Computed values

α-cristobalite SiO₂(101) slab bearing 4.9 single silanols (≡Si-OH) per square nanometer of surface, gain peak (mostly the scissor of CH2 bonded to two C) in the infrared difference spectrum (after less before, reacting groups only, field normal to the surface, 20 cm-1 line width) of the step O-H* + Ir(MeCp)(chd) → O-Ir(chd)* + MeCpH (chd = 1,3-cyclohexadiene), cell area 1.6 nm² / r2SCAN+rVV10 (remark: such values missed their lab check in r2SCAN+rVV10; the product may have lower forms) / harmonic vibrational frequency 1475 cm^-1